Simulation summary

clean m-HfO2(-111), C atom (in C2H6N; bonded to 3 H and N; one of 4 alike) of the adsorbed product of the step Hf(NMe2)3* → Hf(NMe2)2* + NMe2* (earlier: Hf(NMe2)4 dissociates at its bond to NMe2), coverage 0.76 per nm² by r2SCAN ΔSCF on r2SCAN+rVV10 geometries (remark: its lab check passed, but had no case like this; the product may have lower forms) => C 1s BE (vs. E_vac of the adsorbate-free surface, one-point calibration to experiment) 290.17 eV